DFT results

| Crystal | Case | Functional | Remark | Isotropic Ge-73 hyperfine coupling constant of the atom with the largest spin density, charge state 0 [MHz] |
|---|---|---|---|---|
| interstitial H near the interface of HfO2/SiO2 on Si0.5Ge0.5(001) strained to Si | 0.6 Å into the amorphous SiO2 from interface 1, the upper (001) face of Si0.5Ge0.5 against SiO2, bonded to 1 Ge + 1 Si at charge +1, bonded to 1 Si at charge -1 | DFT-HSE06 | one site in one model; its rebonding leaves an atom further out short of a bond; this method missed its lab check | -142.1 |